r²SCAN+rVV10 predicts that MgHgZn2Se4 in I-42m has an E_form of -0.82 eV per atom.
r²SCAN+U gives AlV3O6F2 in Pmmn an average volume per atom of 10.0 A^3/atom.
DFT (r2SCAN) predicts that the (110) surface of HfZrCu in Fmmm has a work function φ of 3.24 eV.
DFT (PBEsol) gives Ti2TaVC4 in P63/mmc a K_0 of 299 GPa.
DFT (r2SCAN) gives lithium thioindate in I41/amd a K_0 of 53 GPa.
a learned potential, on a structure that the potential relaxed and DFT didn't gives Al4SiSe3 in P-3m1 a mean atomic volume of the structure optimised with a machine-learned potential and not with DFT of 23.29 A^3/atom, an E_f (MLIP energy and geometry, not DFT-relaxed) of -0.542 eV per atom and a ΔE_MLIP vs. competing phases (MLIP-relaxed, not DFT-relaxed) of 131 meV per atom.
phonons alone in r²SCAN, at 300 K predicts that NiCu2Zn in P4/mmm (spin-orbit: if heavy) has an electron-phonon resistivity ρ_e-ph at room temperature of 4.02 uOhm cm and an electronic mean free path ℓ at room temperature from r²SCAN, with any spin–orbit coupling correction included of 29.3 nm.
DFT (r2SCAN) gives Ac2Si2O7 in P21/c a magnetic moment per atom of 0.00 μB/atom.
DFT (r2SCAN) gives the (001) face of HfZr2O in Pnna a work function φ of 3.00 eV.
r²SCANh, of the electrons alone, at long wavelengths gives HgTi2O5 in P-1 a double refraction of 0.260 and an optical refractive index of 1.851.
TASK gives YSb3Se6 in Pmn21 a calculated E_g^dir − E_g (TASK) of 0.03 eV.
r²SCAN+rVV10 predicts that the (211) face of Cs2Au in I4/mmm has a work function φ of 1.90 eV.